Mn6CN2 (space group P-31m), S_N center, 1 in 6; r2SCAN+rVV10; DOS near EF (about ±0.4 eV): 0.530 states/eV per atom; spin polarization around the Fermi energy: -7.73 %; M_tot per cell: 46.41 μB; highest spin magnetic moment among all atomic sites: 2.710 μB
YPdGa2Al4 (space group P4/mmm), Ga_i (q = 0) center, 32-atom cell; optB88-vdW; DOS near EF (about ±0.4 eV): 0.259 states/eV per atom
Al3N2As (space group P3m1), neutral Al vacancy (site 6 of 6), 36-atom cell; mBEEF; DOS near EF (about ±0.4 eV): 0.105 states/eV per atom
RhPtPdSn (space group Pmmm), Pt_Rh (q = 0) center, 32-atom cell; HSE12; DOS near EF (about ±0.4 eV): 0.533 states/eV per atom